DFT results

transition-state theory on rev-vdW-DF2//r2SCAN+rVV10 run on β-Si3N4(0001) terminated with 6.0 NH2 and 6.0 NH groups per nm², reaction N-H* + N-SiH2I* → (N)2SiH2* + HI (later ligand exchange; following N-H* + SiH2I2 → N-SiH2I* + HI; the grafted Si is bonded to one NH of the surface), slab model with a 1.50 nm² lateral cell (remark: r2SCAN+rVV10 missed its lab check on barriers; the products lie above the transition state) finished: log₁₀ of the first-order rate constant for barrier crossing at 100 °C, in s⁻¹ = 0.6, log₁₀ of the first-order rate constant for barrier crossing at 200 °C, in s⁻¹ = 2.9, log₁₀ of the first-order rate constant for barrier crossing at 300 °C, in s⁻¹ = 4.4, log₁₀ of the first-order rate constant for barrier crossing at 400 °C, in s⁻¹ = 5.4
transition-state theory on r2SCAN+rVV10 run on otherwise H-terminated Si(001)-(2×1) with nonrebonded SB steps, reaction Br* + H* → HBr(g) (recombinative desorption) at two neighbouring atoms of a step's edge (Ge-Br and Ge-H), slab model with a 4.73 nm² lateral cell (remark: this method missed its lab check on barriers; a spin crossing wasn't calculated; a state with two lone dangling bonds may have a lower, spin-polarized form; the products lie above the transition state; the saddle may be that of another motion) finished: log₁₀ of the first-order rate constant for barrier crossing at 400 °C, in s⁻¹ = -4.5, log₁₀ of the first-order rate constant for barrier crossing at 600 °C, in s⁻¹ = -0.4, log₁₀ of the first-order rate constant for barrier crossing at 800 °C, in s⁻¹ = 2.1, log₁₀ of the first-order rate constant for barrier crossing at 1000 °C, in s⁻¹ = 3.9
transition-state theory on HSE06-D3(BJ)//r2SCAN+rVV10 with a CCSD(T) cluster correction run on H-covered Si(111) with one adatom bound to each topmost Si, etch step (*Si)SiH2F + HF(g) + H2O(g) → *SiH + H2O(g) + SiH2F2(g) (HF breaking the last Si-Si back bond, with H2O as the proton's relay), simulation box with 1.15 nm² in-plane area (remark: r2SCAN+rVV10 missed its lab check on barriers) finished: log10 of the elementary-step rate constant in s⁻¹ from the adsorbed state at T = 25 °C = -9.9, log10 of the elementary-step rate constant in s⁻¹ from the adsorbed state at T = 250 °C = -1.5, log10 of the elementary-step rate constant in s⁻¹ from the adsorbed state at T = 600 °C = 2.8
transition-state theory on rev-vdW-DF2//r2SCAN+rVV10 run on amorphous SiO2 surface with an OH density of 4.1 nm⁻², reaction O-H* + O-Co(C5H5)* → (O)2Co* + CpH (later ligand exchange; following O-H* + CoCp2 → O-Co(C5H5)* + CpH; the grafted Co is bonded to one O and one OH of the surface), slab model with a 1.45 nm² lateral cell (remark: r2SCAN+rVV10 missed its lab check on barriers; a spin crossing wasn't calculated; one patch of a glass that a learned potential made; the products lie above the transition state) finished: log₁₀ of the first-order rate constant for barrier crossing at 100 °C, in s⁻¹ = -5.5, log₁₀ of the first-order rate constant for barrier crossing at 200 °C, in s⁻¹ = -1.6, log₁₀ of the first-order rate constant for barrier crossing at 300 °C, in s⁻¹ = 1.0, log₁₀ of the first-order rate constant for barrier crossing at 400 °C, in s⁻¹ = 2.8
transition-state theory on HSE06-D3(BJ)//r2SCAN+rVV10 with a CCSD(T) cluster correction run on Si(001)-(2×1) with all other surface sites capped by H, reaction Cl* + H* → HCl(g) (recombinative desorption) at the two atoms of one dimer (Si-Cl and Sn-H), slab model with a 2.36 nm² lateral cell (remark: r2SCAN+rVV10 missed its lab check on barriers; the products lie above the transition state) finished: log₁₀ of the first-order rate constant for barrier crossing at 400 °C, in s⁻¹ = -2.7, log₁₀ of the first-order rate constant for barrier crossing at 600 °C, in s⁻¹ = 0.9, log₁₀ of the first-order rate constant for barrier crossing at 800 °C, in s⁻¹ = 3.2, log₁₀ of the first-order rate constant for barrier crossing at 1000 °C, in s⁻¹ = 4.8
transition-state theory on r2SCAN+rVV10 run on hydroxylated In2O3 (bixbyite) (111), 3.4 bridging OH/nm^2, reaction O-H* + Si2Cl6 → O-Si(SiCl3)Cl2* + HCl (first ligand exchange; SiCl3 = trichlorosilyl), slab model with a 1.78 nm² lateral cell (remark: this method missed its lab check on barriers; other bonds change too) finished: log10 k_ads→TS (k in s⁻¹) at 100 °C = 6.5, log10 k_ads→TS (k in s⁻¹) at 200 °C = 7.6, log10 k_ads→TS (k in s⁻¹) at 300 °C = 8.4, log10 k_ads→TS (k in s⁻¹) at 400 °C = 8.9
transition-state theory on HSE06-D3(BJ)//r2SCAN+rVV10 run on otherwise Cl-covered Ge(001)-2×1, reaction PH3(g) → PH2* + H* (dissociative adsorption) at the two atoms of one dimer (bare Ge and bare Ge), 2.56 nm² cell (remark: r2SCAN+rVV10 missed its lab check on barriers) finished: log10 k_ads→TS (k in s⁻¹) at 300 °C = 3.1, log10 k_ads→TS (k in s⁻¹) at 400 °C = 4.5, log10 k_ads→TS (k in s⁻¹) at 500 °C = 5.5